Computed values

r2SCAN + Boltzmann transport gives Ni3Sn4 in C2/m (remark: this method missed its lab check) an electron mean free path at 295 K, as ρλ over the phonon-limited resistivity, xx, along a of 10.4 nm, an effective electron mean free path at 295 K, ρλ divided by phonon-limited ρ, along b (yy) of 11.2 nm, an electron mean free path at 295 K (zz), ρλ divided by phonon-limited resistivity of 10.4 nm, a ⟨λ⟩_xx at 295 K, current-weighted, along the a axis of 11.6 nm, a current-weighted electron mean free path at 295 K, yy, along b of 12.4 nm and a current-weighted electronic mean free path (zz) at T = 295 K of 11.3 nm.